Calculations on conduction-band electrons in trigonal Mo$_2$HfO$_8$ (space group P$\bar{3}$m1) with HSE06+SOC yield a thermopower at 900 K for a doping level of 1e+18 cm⁻³ of -721 uV/K, a thermopower at 900 K for a doping level of 1e+19 cm⁻³ of -523 uV/K, a thermopower at 900 K for a doping level of 1e+20 cm⁻³ of -328 uV/K and a thermopower at 900 K for a doping level of 1e+21 cm⁻³ of -150 uV/K.
With r2SCAN+SOC, we obtain for electrons in Te3SeO8 (space group P-1) a thermopower at 900 K for a doping level of 1e+18 cm⁻³ of -732 uV/K, a thermopower at 900 K for a doping level of 1e+19 cm⁻³ of -534 uV/K, a thermopower at 900 K for a doping level of 1e+20 cm⁻³ of -336 uV/K and a thermopower at 900 K for a doping level of 1e+21 cm⁻³ of -147 uV/K.
With HSE06+SOC, we obtain for p-type carriers in monoclinic TaSnO$_3$ (space group C2) a thermopower at 900 K for a doping level of 1e+18 cm⁻³ of -79 uV/K, a thermopower at 900 K for a doping level of 1e+19 cm⁻³ of -56 uV/K, a thermopower at 900 K for a doping level of 1e+20 cm⁻³ of 97 uV/K and a thermopower at 900 K for a doping level of 1e+21 cm⁻³ of 74 uV/K.
With HSE06+SOC, we obtain for conduction-band electrons in monoclinic K$_2$MgN$_4$H$_8$ (space group P2$_1$/c) a thermopower at 900 K for a doping level of 1e+18 cm⁻³ of -539 uV/K, a thermopower at 900 K for a doping level of 1e+19 cm⁻³ of -342 uV/K and a thermopower at 900 K for a doping level of 1e+20 cm⁻³ of -159 uV/K.
Calculations on conduction-band electrons in tetragonal Ti$_2$GeO$_6$ (space group P4$_2$/mnm) with r2SCAN+SOC yield a thermopower at 900 K for a doping level of 1e+18 cm⁻³ of -714 uV/K, a thermopower at 900 K for a doping level of 1e+19 cm⁻³ of -515 uV/K, a thermopower at 900 K for a doping level of 1e+20 cm⁻³ of -319 uV/K and a thermopower at 900 K for a doping level of 1e+21 cm⁻³ of -138 uV/K.
Calculations on conduction-band electrons in orthorhombic Ba$_2$BN$_2$F (space group Pnma) with r2SCAN+SOC yield a thermopower at 900 K for a doping level of 1e+18 cm⁻³ of -719 uV/K, a thermopower at 900 K for a doping level of 1e+19 cm⁻³ of -521 uV/K, a thermopower at 900 K for a doping level of 1e+20 cm⁻³ of -326 uV/K and a thermopower at 900 K for a doping level of 1e+21 cm⁻³ of -145 uV/K.
Calculations on conduction-band electrons in coloradoite (HgTe) with HSE06+SOC yield a thermopower at 900 K for a doping level of 1e+18 cm⁻³ of -57 uV/K and a thermopower at 900 K for a doping level of 1e+19 cm⁻³ of -87 uV/K.
With r2SCAN+SOC, we obtain for conduction-band electrons in β-Er$_2$Si$_2$O$_7$ a thermopower at 900 K for a doping level of 1e+18 cm⁻³ of -550 uV/K, a thermopower at 900 K for a doping level of 1e+19 cm⁻³ of -353 uV/K and a thermopower at 900 K for a doping level of 1e+20 cm⁻³ of -169 uV/K.
Calculations on conduction-band electrons in monoclinic Sr$_6$Te$_3$SeS$_2$ (space group C2/m) with r2SCAN+SOC yield a thermopower at 900 K for a doping level of 1e+18 cm⁻³ of -630 uV/K, a thermopower at 900 K for a doping level of 1e+19 cm⁻³ of -432 uV/K, a thermopower at 900 K for a doping level of 1e+20 cm⁻³ of -239 uV/K and a thermopower at 900 K for a doping level of 1e+21 cm⁻³ of -80 uV/K.
With HSE06+SOC, we obtain for conduction-band electrons in monoclinic LaP$_2$ (space group Cc) a thermopower at 900 K for a doping level of 1e+18 cm⁻³ of -568 uV/K, a thermopower at 900 K for a doping level of 1e+19 cm⁻³ of -386 uV/K, a thermopower at 900 K for a doping level of 1e+20 cm⁻³ of -203 uV/K and a thermopower at 900 K for a doping level of 1e+21 cm⁻³ of -75 uV/K.
Calculations on p-type carriers in monoclinic Au$_2$P$_3$ (space group C2/m) with r2SCAN+SOC (remark: The undoped crystal's own electrons and holes change the coefficient by 10 μV/K or more up to 10²⁰ per cm³ at 300 K, up to 10²⁰ at 600 K and up to 10²⁰ at 900 K, and the second set's often at heavier doping and lower temperature too. Those values hang on the overlap, and on giving electrons and holes the same relaxation time. r2SCAN can close a real gap. HSE06 gives these bands no gap) yield a thermopower at 900 K for a doping level of 1e+18 cm⁻³ of 10 uV/K, a thermopower at 900 K for a doping level of 1e+19 cm⁻³ of 15 uV/K, a thermopower at 900 K for a doping level of 1e+20 cm⁻³ of 56 uV/K and a thermopower at 900 K for a doping level of 1e+21 cm⁻³ of 63 uV/K.
With HSE06+SOC, we obtain for conduction-band electrons in orthorhombic CrCdO$_4$ (space group Cmcm) a thermopower at 900 K for a doping level of 1e+18 cm⁻³ of -811 uV/K, a thermopower at 900 K for a doping level of 1e+19 cm⁻³ of -613 uV/K, a thermopower at 900 K for a doping level of 1e+20 cm⁻³ of -415 uV/K and a thermopower at 900 K for a doping level of 1e+21 cm⁻³ of -223 uV/K.
With r2SCAN+SOC, we obtain for p-type carriers in beta-Hf$_2$O$_9$P$_2$ a thermopower at 900 K for a doping level of 1e+18 cm⁻³ of 803 uV/K, a thermopower at 900 K for a doping level of 1e+19 cm⁻³ of 604 uV/K, a thermopower at 900 K for a doping level of 1e+20 cm⁻³ of 407 uV/K and a thermopower at 900 K for a doping level of 1e+21 cm⁻³ of 213 uV/K.
With DFT-HSE06, we obtain for conduction-band electrons in orthorhombic W$_3$Y$_2$O$_{12}$ a thermopower at 900 K for a doping level of 1e+18 cm⁻³ of -718 uV/K, a thermopower at 900 K for a doping level of 1e+19 cm⁻³ of -519 uV/K, a thermopower at 900 K for a doping level of 1e+20 cm⁻³ of -322 uV/K and a thermopower at 900 K for a doping level of 1e+21 cm⁻³ of -130 uV/K.
Calculations on conduction-band electrons in orthorhombic PbO$_2$ (space group Pnma) with HSE06+SOC yield a thermopower at 900 K for a doping level of 1e+18 cm⁻³ of -214 uV/K, a thermopower at 900 K for a doping level of 1e+19 cm⁻³ of -179 uV/K and a thermopower at 900 K for a doping level of 1e+20 cm⁻³ of -66 uV/K.
Calculations on conduction-band electrons in fresnoite (TiBa$_2$Si$_2$O$_8$) with r2SCAN+SOC yield a thermopower at 900 K for a doping level of 1e+18 cm⁻³ of -761 uV/K, a thermopower at 900 K for a doping level of 1e+19 cm⁻³ of -562 uV/K, a thermopower at 900 K for a doping level of 1e+20 cm⁻³ of -363 uV/K and a thermopower at 900 K for a doping level of 1e+21 cm⁻³ of -159 uV/K.